DFT results

We ran transition-state theory on HSE06-D3(BJ)//r2SCAN+rVV10 on SiH2I2 adsorbed on amorphous SiO2 with 4.1 OH per nm² (1.45 nm² cell) (remark: not checked against measurements; one patch of a glass that a learned potential made; the slab has a lower form) and found that its Arrhenius activation energy of molecular desorption (250 °C) is 0.85 eV, its log10 of the rate constant of molecular desorption in s⁻¹ (150 °C) is 6.6, its log10 of the rate constant of molecular desorption in s⁻¹ (250 °C) is 8.5, its log10 of the rate constant of molecular desorption in s⁻¹ (350 °C) is 9.8 and its log10 of the rate constant of molecular desorption in s⁻¹ (450 °C) is 10.7.
When an O atom (bonded to 2 In and 2 Ga at 1.99 to 2.27 Å) in InGaZnO$_{4}$ (amorphous, low density, 4.75 g/cm³) (pristine, quenched model 5) is calculated with HSE06 on r2SCAN geometries (remark: such values missed their lab check; a learned potential made the glass), the quadrupole coupling C_Q of ¹⁷O is 2.45 MHz.
When bis(tert-butylimido)bis(dimethylamido)molybdenum adsorbed on clean (0001) facet of Ru (simulation cell cross-section 1.57 nm²) is calculated with RPBE//r2SCAN+rVV10 (remark: not checked against measurements), the molecular adsorption energy (negative if bound) is 0.56 eV.
When a vacancy of Si next to interstitial O in diamond cubic Si in Fd-3m (charge +1, spin 1/2, about C2v symmetry, nucleus: Si with 4 Si at 2.33 to 2.38 Å, 2.33 Å from the atom with the most spin, mean of 2 alike) is calculated with PBEsol on HSE06 geometries (remark: another electronic state than HSE06's; the isotropic part lacks core polarization), the isotropic ²⁹Si hyperfine coupling a is 2.02 MHz and the axial ²⁹Si hyperfine coupling b (A∥ = a + 2b) is 0.41 MHz.
We ran r2SCAN+rVV10 on a surface Mo atom (bonded to 10 Mo, and to O, C and Cu of the adsorbate; level with the adsorbate-free surface's top heavy atom) beside the adsorbed product of the step Cu(acac)2 → Cu(acac)* + acac* on uncovered (110) face of molybdenum (coverage 0.89 × 10¹⁴ cm⁻²) (remark: the product may have lower forms) and found that its shortest bond length Mo-Mo is 2.59 Å, its longest bond length Mo-Mo is 3.25 Å, its bond length Mo-O (to the adsorbate) is 2.10 Å, its bond length Mo-C (to the adsorbate) is 2.44 Å and its bond length Mo-Cu (to the adsorbate) is 2.59 Å.
When a Pt$_{Al}$ center in alpha-Al$_{2}$O$_{3}$ in R$\bar{3}$c (charge state +1, free-carrier scattering neglected, defect concentration 1 × 10²⁰ cm⁻³, directionally averaged) is calculated with PBEsol (partly with r2SCAN force constants) + T-matrix and Boltzmann transport (remark: the same calculation in r2SCAN missed its lab check on dopants that give free carriers; the defect's scattering is probably a little low), the reduction of the lattice thermal conductivity at 300 K is 34 % and the added thermal resistivity at 300 K is 14 m K/kW.
When a Na$_{Hf}$ center in monoclinic HfO$_{2}$ (-3 charge state, 1 × 10²⁰ defects per cm³, excluding phonon scattering by free carriers) is calculated with r2SCAN + T-matrix and Boltzmann transport (remark: this method missed its lab check on dopants that give free carriers; the host's anharmonic force constants fit less well than usual), the mean phonon-defect scattering rate from the mass change alone (1.5 THz) is 0.76 ns⁻¹, the mean phonon-defect scattering rate from the mass change alone (2 THz) is 2.3 ns⁻¹, the mean phonon-defect scattering rate from the mass change alone (3 THz) is 13 ns⁻¹, the mean phonon-defect scattering rate from the mass change alone (4 THz) is 38 ns⁻¹, the mean phonon-defect scattering rate from the mass change alone (6 THz) is 52 ns⁻¹ and the mean phonon-defect scattering rate from the mass change alone (8 THz) is 18 ns⁻¹.
We ran r2SCAN+rVV10 on one Re atom on free-standing monolayer 1H-MoS2 with two neighbouring S vacancies in the upper face (where it lands from above, in a periodic sheet of 79 atoms) and found that its highest filled level relative to the vacuum (on the atom's side) is -5.40 eV and its lowest empty level relative to the vacuum (on the atom's side) is -4.82 eV.